Simulation summary

crystal & space group & functional & result \\
\hline
ordered K$_{0.5}$Li$_{0.5}$LaBr$_4$ & P2/m & r2SCAN+rVV10 & nearest neighbours (Li–Br) 2.72 Å; nearest neighbours (La–Br) 2.88 Å; nearest neighbours (K–Br) 3.18 Å \\
Ba$_2$Ca$_3$Al$_3$Ge$_4$ & P$\bar{6}$2m & r²SCAN & nearest neighbours (Al–Ge) 2.51 Å; nearest neighbours (Ca–Ge) 3.15 Å; nearest neighbours (Ba–Al) 3.48 Å \\
Hf$_2$Nb$_2$Au & I4/mmm & r²SCAN & nearest neighbours (Nb–Nb) 2.83 Å; nearest neighbours (Hf–Au) 2.94 Å \\
NiPt$_8$Cu$_2$ & C2/m & r²SCAN & nearest neighbours (Pt–Cu) 2.65 Å; nearest neighbours (Pt–Pt) 2.67 Å; nearest neighbours (Ni–Pt) 2.68 Å \\
Fe$_2$As$_3$S & Pm & r²SCAN & nearest neighbours (Fe–S) 2.26 Å; nearest neighbours (Fe–As) 2.34 Å \\
Pd$_4$SnSe$_8$ & F$\bar{4}$3m & r²SCAN & nearest neighbours (Pd–Se) 2.51 Å; nearest neighbours (Sn–Se) 2.65 Å \\
C12H8O4Pb & C2/c & r2SCAN+rVV10 & nearest neighbours (H–C) 1.08 Å; nearest neighbours (C–O) 1.26 Å; nearest neighbours (C–C) 1.35 Å; nearest neighbours (Pb–O) 2.46 Å \\
YFeGa$_3$ & Pm$\bar{3}$m & r²SCAN & nearest neighbours (Ga–Ga) 2.63 Å; nearest neighbours (Fe–Ga) 2.64 Å; nearest neighbours (Y–Ga) 2.95 Å \\
orthorhombic Eu$_2$TiO$_5$ & - & r²SCAN & nearest neighbours (Ti–O) 1.77 Å; nearest neighbours (Eu–O) 2.31 Å \\
C$_7$H$_{10}$S$_2$ & Fdd2 & r2SCAN+rVV10 & nearest neighbours (C–H) 1.08 Å; nearest neighbours (C–C) 1.50 Å; nearest neighbours (C–S) 1.83 Å \\
Zr6MnFe5 & Immm & r²SCAN & nearest neighbours (Zr–Fe) 2.76 Å; nearest neighbours (Zr–Mn) 2.84 Å \\
NaGaPo2 & I4/mcm & r2SCAN+rVV10 & nearest neighbours (Ga–Po) 2.75 Å; nearest neighbours (Na–Na) 3.49 Å \\
NdZn$_2$ & Imma & r²SCAN & nearest neighbours (Zn–Zn) 2.60 Å; nearest neighbours (Nd–Zn) 3.10 Å \\
KNi$_2$O$_4$ & P$\bar{1}$ & r2SCAN+U & nearest neighbours (Ni–O) 1.85 Å; nearest neighbours (K–O) 2.65 Å \\
NaTlInCl3 & P21/m & r2SCAN+rVV10 & nearest neighbours (In–Cl) 2.68 Å; nearest neighbours (Na–Cl) 2.71 Å; nearest neighbours (Tl–Cl) 3.04 Å \\
Y$_3$Sc$_3$IrTe$_2$ & P$\bar{6}$2m & r²SCAN & nearest neighbours (Sc–Ir) 2.72 Å; nearest neighbours (Y–Ir) 3.11 Å; nearest neighbours (Sc–Te) 3.15 Å \\
LaY$_2$Ni$_4$In$_2$ & C2/m & r²SCAN & nearest neighbours (Ni–Ni) 2.39 Å; nearest neighbours (Ni–In) 2.60 Å; nearest neighbours (La–Ni) 2.76 Å; nearest neighbours (Y–Ni) 2.87 Å \\
Rb$_2$MnSnS$_4$ & I$\bar{4}$ & r2SCAN+rVV10 & nearest neighbours (Mn–S) 2.40 Å; nearest neighbours (Sn–S) 2.41 Å; nearest neighbours (Rb–S) 3.23 Å \\
Y$_2$IrGe & P2$_1$/m & r²SCAN & nearest neighbours (Ir–Ge) 2.65 Å; nearest neighbours (Y–Ir) 2.85 Å \\
Nb4Ni2N & Fd-3m & r²SCAN & nearest neighbours (Nb–N) 2.15 Å; nearest neighbours (Nb–Ni) 2.48 Å \\
BaSrCuGeSi$_2$ & Fmmm & r²SCAN & nearest neighbours (Cu–Si) 2.33 Å; nearest neighbours (Ge–Si) 2.47 Å; nearest neighbours (Sr–Ge) 3.36 Å; nearest neighbours (Ba–Ge) 3.42 Å \\
K2Cd2Te2S & C2/m & r2SCAN+rVV10 & nearest neighbours (Cd–S) 2.48 Å; nearest neighbours (Cd–Te) 2.85 Å; nearest neighbours (K–S) 3.13 Å \\
CsIn2CrCl6 & Pmn21 & r2SCAN+U+rVV10 & nearest neighbours (Cr–Cl) 2.35 Å; nearest neighbours (In–Cl) 2.93 Å; nearest neighbours (Cs–Cl) 3.50 Å \\
NaLiBeF4 & Pnma & r²SCAN & nearest neighbours (Be–F) 1.53 Å; nearest neighbours (Li–F) 1.99 Å; nearest neighbours (Na–F) 2.22 Å \\